{"formula": "ZrTa3C4", "sg": "I4/mmm", "xc": "PBEsol", "minimum optical phonon frequency ω_min at the Γ point (imaginary modes negative) [cm^-1]": 120.0, "e-ph resistivity at 300 K (I ∥ ab) [μΩ·cm]": 16.22, "phonon contribution to the c-axis resistivity at 300 K [μΩ·cm]": 18.62, "electron-phonon coupling constant λ": 0.660, "mean free path le of conduction electrons at 300 K [nm]": 5.267}
{"formula": "Na2SiS3", "sg": "Cmc21", "xc": "r2SCAN+D3(BJ)-ATM", "remark": "without LO-TO splitting", "highest-frequency Γ mode without LO–TO splitting [cm^-1]": 584}
{"formula": "Mg3ZnO4", "sg": "P3m1", "case": "+2% [0001] uniaxial strain", "xc": "BLYP", "energy relative to the unstrained structure [meV/atom]": 2.667, "σ (uniaxial, tension positive) [GPa]": 3.349}
{"formula": "Pd5In", "sg": "P2/m", "xc": "r2SCAN", "density of electronic states g(E) within roughly 0.4 eV on either side of the Fermi level [states/eV per atom]": 0.806}
{"formula": "Mg4HfGe3O12", "sg": "P-1", "xc": "WC", "remark": "doubtful", "harmonic average of the effective mass of holes over crystal directions [m0]": 1.775}
{"formula": "HfTi2O", "sg": "Cmmm", "xc": "PBEsol+DMFT", "largest persistent d-electron local moment in the paramagnet [μ_B]": 0.076, "max. instantaneous d moment [μ_B]": 1.589, "quasiparticle mass renormalisation": 1.134}
{"formula": "Cs2PbCl2At2", "sg": "I4/mmm", "case": "at a pressure of 6 GPa", "xc": "r2SCAN", "change in cell volume [%]": -20.33}
{"formula": "LiIn4F5", "sg": "I4/m", "xc": "SevenNet-0+D3(BJ) (machine-learned potential)", "minimum optical phonon frequency ω_min at the Γ point (imaginary modes negative) [cm^-1]": -38.84}
{"formula": "SrMoF6", "sg": "I4/m", "case": "-1% uniaxial strain along [110]", "xc": "PBEsol", "density of electronic states g(E) within roughly 0.2 eV on either side of the Fermi level [states/eV per atom]": 0.962, "electron spin polarization in an energy window around EF [%]": 100, "maximum site-projected spin moment [μ_B]": 1.231}
{"formula": "Ta3Ir6CuAu2", "sg": "Immm", "xc": "HSE06", "volume per atom [Å³/atom]": 15.1}
{"formula": "Ti4Zr4BiSb3", "sg": "Amm2", "xc": "PBEsol", "remark": "doubtful: the cell and its end members may not have kept one structure", "ΔE_mix vs. I4/mmm TiZrBi and I4/mmm TiZrSb [meV/atom]": 3.126}
{"formula": "TiPt5", "sg": "Cmmm", "xc": "SevenNet-0 (machine-learned potential)", "remark": "without LO-TO splitting", "highest-frequency Γ mode without LO–TO splitting [cm^-1]": 168}